Calculated properties

| Compound | Space group | Method | Shortest Pt–Cu distance [Å] | Shortest Zr–Rh distance [Å] |
|---|---|---|---|---|
| ZrRhPtCu | Pmmm | r2SCAN | 2.71 | 2.71 |